compound	case	theory	remark	result
atomic H adsorbed on bare α-quartz SiO2(0001), closed by siloxane bridges	surface coverage 0.70 /nm²	RPBE-D3//r2SCAN+rVV10	not checked against measurements	adsorption energy E_ads (negative = exothermic) -0.04 eV; adsorption energy using one-half the total energy of free H2 as the zero 2.24 eV
amorphous InGaZnO4 cooled from the melt at 270 K/ps	O atom (of a hydroxyl; neighbours Zn at 2.08 Å (which has 4 O), In at 2.22 Å (6 O), In at 2.25 Å (6 O); H at 0.971 Å; 0.97 Å from the defect) at interstitial H (charge +1; as a hydroxyl; nearest metals In at 2.7 Å, Zn at 2.8 Å, In at 2.8 Å, In at 3.1 Å and In at 3.1 Å), 1 eV broadening, energies calibrated against the measured ZnO peak	r2SCAN with half a core hole	not checked against measurements; a learned potential made the glass; includes a lasting rearrangement of the glass	σ_peak (O K-edge absorption, 1st of 2 peaks) 1.41 Mb; O K-edge absorption cross section at the 2nd of 2 peaks 0.44 Mb
ABC-type thermal ALD of Ru on Ru(0001) (A = Ru(cod)(CO)3, B = CH3CH2I, C = H2)	doses: 10 Pa for 2 s then 100 Pa for 10 s then 100 Pa for 10 s, with 5 s purges, cod: 1,5-cyclooctadiene	a mean-field microkinetic model on r2SCAN+rVV10//rev-vdW-DF2 (worse than guessing on published processes)	this model missed its lab check; the model has no sink for the precursor's carbon, so any that stays limits growth; self-limited growth, with solid C favoured	net Ru loading per cycle at T = 400 °C 1.1 atoms/nm²